Calculated properties

compound & symmetry & case & method & remark & result & experimental value \\
\hline
CaSiO3 & Imma & - & r²SCAN50+SOC & - & theoretical smallest direct gap 9.857 eV & - \\
rhombohedral VRuCoSi$_3$ & R3m & - & SevenNet-0 (machine-learned potential) & - & volume 14 Å³ per atom & - \\
CsMgSb & P4/nmm & - & GGA-PBEsol & doubtful & mean electronic relative permittivity 8.051; long-wavelength refractive index (mean over directions) 2.837 & - \\
rhombohedral ordered Mg$_{0.25}$Zn$_{0.75}$O & R$\bar{3}$m & under 8 GPa & r²SCAN & - & volume 9 Å³ per atom & - \\
hexagonal SrAg$_5$ & P6/mmm & (11$\bar{2}$0) in-plane biaxial strain of +3% & LAK & - & density of states within about 0.2 eV of the Fermi level 0.386 states/eV per atom & - \\
monoclinic Au$_2$AgCuIn$_2$ & C2 & - & DFT-LDA & - & density of states within about 0.2 eV of the Fermi level 0.255 states/eV per atom & - \\
NiRu & P4/mmm & - & HSE & - & lowest optical phonon at the zone centre (negative if imaginary) 193.9 cm⁻¹ & - \\
rhombohedral Hf$_2$V$_3$Pt & R$\bar{3}$m & - & WC & - & density of states within about 0.2 eV of the Fermi level 0.840 states/eV per atom & - \\
CuCdI3 & C2/m & - & vdW-DF2 & - & formation energy -0.7 eV per atom & - \\
TaAlCo4 & F-43m & on the lattice of TaNiCo4 & HSE & - & theoretical band gap 0.0 eV & - \\
rhombohedral La$_2$ZnPdO$_6$ & R$\bar{3}$ & - & PBEsol+DMFT & - & largest lasting moment of a d shell in the paramagnet 0.000 μB; largest instantaneous moment of a d shell 1.103 μB & - \\
tetragonal perovskite PbTiO$_3$ & - & (110) in-plane biaxial strain of +2% & r²SCAN & doubtful: two programs disagree under PBEsol & lattice constant c 4.576 Å & unstrained PbTiO3 (tetragonal perovskite, P4mm): a = 3.904, c = 4.15 Å (298 K) \\
Tl2Ga2Se3Te & R3m & - & r²SCAN+D4 & - & theoretical smallest direct gap 0.317 eV & - \\
PbGe2Si2 & Imm2 & - & GGA-PBEsol & - & elastic Debye temperature 284.8 K & - \\
B11 TiAg & P4/nmm & strained +2.4% in shear between [100] and [001] & HSE & without LO-TO splitting & highest zone-center phonon frequency 318 cm⁻¹ & - \\
orthorhombic FrTlInCl$_3$ & Cmmm & - & PET-MAD-S 1.6 (machine-learned potential) & - & formation energy -1.4 eV per atom & - \\
orthorhombic ordered AlP$_{0.5}$As$_{0.25}$Sb$_{0.25}$ & Pmm2 & - & GFN1-xTB (tight binding) & - & shear modulus (Hill average) 28.80 GPa; Young's modulus (Hill average) 75.90 GPa; highest zone-centre vibration of the computed cell 409.2 cm⁻¹; Poisson's ratio (Hill average) 0.318; Vickers hardness (empirical estimate) 4.349 GPa; longitudinal speed of sound in a polycrystal 5.606 km/s & - \\
hexagonal Ti$_6$InBi & P$\bar{6}$m2 & - & HSE & - & theoretical band gap 0.0 eV & - \\
hexagonal LaAuSn & P6$_3$/mmc & - & r²SCAN & - & density of states within about 0.2 eV of the Fermi level 0.442 states/eV per atom; Drude plasma energy (mean over directions) 1.668 eV; Drude plasma energy (in the basal plane) 1.955 eV; Drude plasma energy (along c) 0.835 eV; resistivity times mean free path, ρλ (mean over directions) 88.25 10⁻¹⁶ Ω m²; resistivity times mean free path, ρλ (in the basal plane) 66.24 10⁻¹⁶ Ω m² & - \\
Zr3N4 & C2/m & - & GGA-PBEsol & doubtful & static dielectric constant 48 & Zr3N4 (amorphous): static permittivity = 36 (film, grown by atomic layer deposition) \\
cubic Ag$_3$VTe$_4$ & P$\bar{4}$3m & - & DFT-LDA & - & lowest optical phonon at the zone centre (negative if imaginary) 37.51 cm⁻¹ & - \\
tetragonal ordered TiSi$_{0.5}$Sn$_{0.5}$ & I$\bar{4}$m2 & using the Ti$_2$AlSn cell parameters & r²SCAN & - & lowest optical phonon at the zone centre (negative if imaginary) 117.2 cm⁻¹; resistivity from phonons at 300 K (in the basal plane) 62.21 μΩ cm; resistivity from phonons at 300 K (along c) 46.54 μΩ cm; electron-phonon coupling constant λ 0.674; electrons' mean free path at 300 K 2.761 nm & - \\
Sn3Ge4C & P3m1 & +1% uniaxial strain along [0001] & PET-OMAD-S (machine-learned potential) & without LO-TO splitting & highest zone-center phonon frequency 566 cm⁻¹ & - \\
tetragonal AgLaCu & P4/nmm & - & MS0 & - & density of states within about 0.2 eV of the Fermi level 0.861 states/eV per atom & - \\
cubic Ag$_3$SO$_4$F & P$\bar{4}$3m & - & GGA-PBEsol & - & lowest optical phonon at the zone centre (negative if imaginary) 30.39 cm⁻¹ & - \\
monoclinic InGeS$_3$ & C2/m & - & r²SCAN+D3(BJ) & - & volume 23 Å³ per atom & - \\
Cu4S3O & I-42m & at 7.5 GPa & PET-MAD-S 1.6 (machine-learned potential) & - & lowest optical phonon at the zone centre (negative if imaginary) 96.84 cm⁻¹ & - \\
monoclinic Ca$_3$In$_3$S$_3$I$_2$Cl & Cm & - & LAK & - & hole mass (harmonic mean over directions) 0.625 m_e & - \\
tetragonal SrRhFeB$_2$ & I$\bar{4}$m2 & - & HSE & doubtful: a missing or small moment may come from starting with too little spin, or none & volume 15 Å³ per atom & - \\
trigonal MgZn$_5$Te$_6$ & P3m1 & (10$\bar{1}$0) in-plane biaxial strain of -0.8% & GGA-PBEsol & - & volume 28 Å³ per atom & - \\
cubic Sc$_6$Ga$_2$O & Fm$\bar{3}$m & - & GGA-PBEsol & - & lowest optical phonon at the zone centre (negative if imaginary) 81.74 cm⁻¹; electron-phonon coupling constant λ 0.417; electrons' mean free path at 300 K 3.356 nm & - \\
tetragonal YTiO & P4/nmm & - & HSE & - & volume 15 Å³ per atom & - \\